Calculated properties

compound & space group & system & theory & remark & equilibrium activation enthalpy of interstitial diffusion, with its most stable site as the zero of energy [eV] \\
\hline
Ta & Im$\bar{3}$m & Li solute & RPBE on r2SCAN geometries & the same calculation in r2SCAN missed its lab check; this route is in doubt & 2.45 \\